Calculated properties

When a Ga dangling bond with three N back-bonds and added OH near the SiO2 interface on the polar faces of Al0.25Ga0.75N (0.6 Å inside Al0.25Ga0.75N from interface 1, where its (0001) metal face meets SiO2) is calculated with HSE06 hybrid DFT (remark: one site in one model; a lower structure may be missing; the passivant also bonds to other atoms; this method missed its lab check), the Fermi level position above the Al0.25Ga0.75N VBM where the stable charge state changes between +2 and 0 is 0.08 eV.

We ran TASK on an interfacial N dangling bond backed by three Ga, with F added, in Si3N4 on the polar faces of Al0.25Ga0.75N (at a depth of 1.0 Å in Al0.25Ga0.75N, measured from interface 2 between its N face (000-1) and Si3N4) (remark: one site in one model; a lower structure may be missing; the passivant doesn't stay bonded at the defect; the defect moves or rebonds away from this site; a nearby site is lower; a lower state of another sort isn't counted; its depth differs with its charge; the same calculation in HSE06 missed its lab check) and found that its Fermi level position above the Al0.25Ga0.75N VBM where the stable charge state changes between 0 and -1 is 0.42 eV.